Computed values

r²SCAN gives natrotantite (Na2Ta4O11) (remark: without LO-TO splitting) a highest zone-center phonon of 893 cm-1.
r²SCAN gives cubic antiperovskite Ca3AuN (remark: has imaginary modes; without LO-TO splitting) a highest zone-center phonon of 331 cm-1.
r²SCAN predicts that ZrNi4P2 in P42/mnm (remark: without LO-TO splitting) has a highest zone-center phonon of 387 cm-1.
r²SCAN predicts that Ba3Fe2O5Te in P4/mmm (remark: without LO-TO splitting) has a highest zone-center phonon of 700 cm-1.
r²SCAN+U gives thortveitite-type Mn2P2O7 in C2/m (remark: has imaginary modes; without LO-TO splitting) a highest zone-center phonon of 1103 cm-1.
r²SCAN+rVV10 gives C7H6FNO4 in C2/c (remark: without LO-TO splitting) a highest zone-center phonon of 3208 cm-1.
r²SCAN+U predicts that Ti2(SO4)3 in P-1 (remark: without LO-TO splitting) has a highest zone-center phonon of 1268 cm-1.
r²SCAN gives 1212-type TlBa2YCu2O7 (remark: has imaginary modes; without LO-TO splitting) a highest zone-center phonon of 593 cm-1.
r²SCAN predicts that Ba2SrV2O8 in R-3m (remark: has imaginary modes; without LO-TO splitting) has a highest zone-center phonon of 902 cm-1.
r²SCAN predicts that CsTl(SO4)2 in P-3 (remark: without LO-TO splitting) has a highest zone-center phonon of 1252 cm-1.
r²SCAN gives ZrO(SeO4) in C2/c (remark: without LO-TO splitting) a highest zone-center phonon of 973 cm-1.
r²SCAN+rVV10 predicts that MgCd4S5 in I-4 (remark: without LO-TO splitting) has a highest zone-center phonon of 347 cm-1.